Compound & Space group & System & Method & Density of states within about 0.4 eV of the Fermi level [states/eV per atom] \\
\hline
WMo₈ & No. 139 & neutral antisite tungsten on the molybdenum sublattice (next to 8 Mo), periodic cell with 27 atoms & optB88-vdW & 0.650 \\
Ti₂Rh₉Zn & No. 123 & neutral antisite titanium on the zinc sublattice, periodic cell with 48 atoms & r2SCAN+D3(BJ)-ATM & 0.825 \\